DFT results

r2SCAN+SOC gives a neutral Pd-on-Se antisite (Pd_Se) (3-fold site) in Pd5Se8 (I-4m2) (26-atom cell, Pd-rich) (remark: doubtful: it includes the strain energy of another functional's geometry) a defect formation enthalpy ΔHf of 0.30 eV.